| Crystal | Case | Method | Nearest nonbonded approach of adsorbate Cl to surface H [angstrom] | Largest change in d(Si–Cl) from the free to the adsorbed molecule [angstrom] |
|---|---|---|---|---|
| SiMe3Cl adsorbed on hydroxylated MgO(111), with 13.1 bridging OH per nm² | coverage 1.09 per nm², intact | r²SCAN+rVV10 | 2.76 | 0.017 |